Computed values

Calculations on one Pd atom on free-standing pristine monolayer 1H-MoS2, at 6% biaxial tension with r2SCAN+rVV10 (remark: not checked against measurements; assumes that the spin changes freely) yield a through-sheet diffusion barrier from where the atom lands of 2.22 eV.
Calculations on Pca2₁ Hf0.5Zr0.5O2 with 3.12% Ba on cation sites, compensated by vacancies on 1.56% of O sites (film orientation (111), biaxial strain +3%, alloy model: one Zr16Hf15BaO63 SQS, domain state: single, tensor axes: 1 = long axis, 3 = P direction from the fluorite reference) with PBEsol (remark: not checked against measurements) yield a stiffness coefficient C44 of 69 GPa, a stiffness coefficient C55 of 40 GPa and a stiffness coefficient C66 of 80 GPa.
With DD-RSH-CAM, we obtain for a Ga atom occupying an Y lattice site in YAG (Al5Y3O12) (#230) (remark: the host's gap may be too wide) a (+/0) defect level above the top of the valence band of 2.25 eV, a (+/0) defect level below the bottom of the conduction band of 5.84 eV, a (0/2-) defect level above the top of the valence band of 6.33 eV and a (0/2-) defect level below the bottom of the conduction band of 1.76 eV.
Calculations on O-site N in amorphous In-Zn mixed oxide ([In]:[Zn] = 1:5) with HSE06 (relaxed in HSE06) (remark: a learned potential made the glass; not checked against measurements, and a related check on crystals missed) yield a standard deviation over sites of the effective correlation energy U of 0.31 eV.
With r2SCAN, we obtain for a Zn atom (bonded to 5 O; 2.59 Å from the defect) at interstitial H (charge +1; as a hydroxyl; nearest metals Zn at 2.4 Å, Zn at 2.5 Å, Zn at 2.6 Å, Zn at 2.8 Å and Zn at 2.9 Å) in amorphous In-Ga-Zn-O (In:Ga:Zn = 1:3:6) (remark: such values missed their lab check; a learned potential made the glass; includes a lasting rearrangement of the glass) a zinc-67 quadrupolar coupling C_Q of -29.0 MHz and an asymmetry parameter η of the electric field gradient tensor of 0.85.
Calculations on one magnesium atom incorporated on the platinum sublattice of PtSi at 1.0 Å below the silicon-terminated (011) face (off-site relaxation of Mg, indices for a cell with b < a < c) with r2SCAN+rVV10 on rescaled rev-vdW-DF2 geometries (remark: the same calculation in rev-vdW-DF2 missed its lab check on pure metals) yield an E_f(Mg_Pt) with respect to solid Mg and Pt of 0.74 eV and a segregation energy ΔE_seg referenced to a like site 4.0 Å beneath the surface (negative values favour this site) of -1.02 eV.
Calculations on CH3CHCH2(ads) → CH3CCH2(ads) + H(ads) on Al-terminated RuAl(100) with r2SCAN+rVV10//rev-vdW-DF2 (remark: the same calculation in rev-vdW-DF2 missed its lab check) yield an intrinsic activation energy of the surface step, from the adsorbed reactant of 0.89 eV and a transition-state level on the energy profile, with the gas-phase reactant as zero of 0.17 eV.
Calculations on the gas-phase electron-impact dissociative ionization e + CHF2Cl → CF2Cl⁺ + H + 2e with ωB97M-V//ωB97X-D3(BJ) yield a thermochemical threshold E_th(0 K) of 12.69 eV.
Calculations on a Ga atom (bonded to 5 O; to 4 O without the defect; 3.76 Å from the defect) at an O vacancy (charge 0; the missing O was bonded to 1 In and 3 Ga; nearest metals In at 1.8 Å, Ga at 1.9 Å, Ga at 2.3 Å, Ga at 2.3 Å and Ga at 3.2 Å) in amorphous In-Ga oxide (In:Ga = 1:2) with r2SCAN (remark: such values missed their lab check; a learned potential made the glass) yield a ⁷¹Ga quadrupole coupling C_Q (eQV_zz/h) of -8.9 MHz and an asymmetry parameter η of the electric field gradient tensor of 0.23.
Calculations on ZB AlN containing 12.5% magnesium and 12.5% titanium (cation basis) (cell and ions relaxed to zero stress, single Al36Mg6Ti6N48 SQS cell) with r2SCAN+rVV10 (remark: not checked against measurements) yield an energy difference from the wurtzite phase, E − E_wurtzite of 36.5 meV per formula unit.
With LAK on r2SCAN geometries, we obtain for an O atom (of a hydroxyl; neighbours Ga at 1.89 Å (which has 5 O), Ga at 1.94 Å (5 O); H at 0.987 Å; 0.99 Å from the defect) at an O vacancy holding two H (charge +2; as one H on metal and a hydroxyl; the missing O was bonded to 1 Ga and 3 Zn; nearest metals Ga at 1.7 Å, Zn at 2.1 Å, Zn at 2.2 Å, Zn at 2.7 Å and Ga at 3.0 Å) in amorphous In-Ga-Zn-O (In:Ga:Zn = 1:3:2) (remark: such values missed their lab check; a learned potential made the glass; includes a lasting rearrangement of the glass) a ¹⁷O C_Q of 7.60 MHz and an asymmetry parameter η of the electric field gradient tensor of 0.54.
Calculations on (CH3)2NNH2 adsorbed on N/Ti-terminated TiN(100) with rev-vdW-DF2 yield a zero-point energy change on adsorption (ΔZPE) of 0.07 eV, a Bader charge on the adsorbate (net) of -0.02 e, a work function change upon adsorption at one adsorbate per 1.07 nm² of -0.89 eV and a highest harmonic vibrational frequency of the adsorbate of 3344 cm⁻¹.
Calculations on the reaction OSiO* → SiO* + O* on Si-terminated NbSi2(10-12) with rev-vdW-DF2 (remark: the surface itself rearranges; the barrier may be too low, as DFT didn't follow the whole path) yield a d(Si–O) at the transition state for the bond being cleaved of 2.45 Å, an imaginary frequency of the transition state (magnitude, rigid slab) of 130 cm⁻¹, a q_ads(TS), net Bader charge of -2.17 e and a ZPE difference between transition state and initial state of -0.03 eV.
With PBE0-D3(BJ), we obtain for the gas-phase reaction Cu(hfac)(NH3) → Cu(hfac) + NH3 (hfac: hexafluoroacetylacetonato) an interatomic distance from copper to the nitrogen atom of the leaving ligand in the reactant of 1.920 Å, a total Mayer-Wiberg bond order to the leaving ligand of 0.36, a relaxed force constant of the cleaved bond, before cleavage of 157 N/m, a net charge on the dissociating ligand in the undissociated reactant from Bader analysis of 0.15 e and a D_e (frozen fragment geometries) of 172 kJ mol⁻¹.
Calculations on TiSi2 (Strukturbericht C54), (131) twin boundary, S on Si site (one impurity atom per 0.73 nm², a being the shortest cell edge and c the longest) with RPBE (remark: not checked against measurements) yield a Rice-Wang strengthening energy per solute atom (positive = strengthening, negative = embrittling), solute left at its as-cleaved site of -1.10 eV.
Calculations on Cu on Co's site at the basal ⟨a⟩ edge dislocation in Co (#194) (b = 1/3⟨11-20⟩, line direction ⟨1-100⟩, slip plane (0001), one defect per 8.7 Å of dislocation line) with RPBE yield a distance between Cu and its closest neighboring atom in the bulk of 2.52 Å, a Löwdin atomic charge on Cu (bulk) of 0.40 e and a Hirshfeld magnetic moment of Cu in the bulk of 0.11 Bohr magnetons.